Calculated properties

At the r²SCAN level, Ni6TaZr (P-6m2) shows a free-carrier plasma energy without interband screening of 3.09 eV, a smallest eigenvalue of the unscreened plasma frequency tensor of 2.60 eV, a lowest plasmon frequency of 10.53 eV, a solar absorptance of an opaque sample of 41 %, a VLT (10 nm film) of 11 % and a hyperbolic spectral bandwidth Δ(ħω) of 0.08 eV.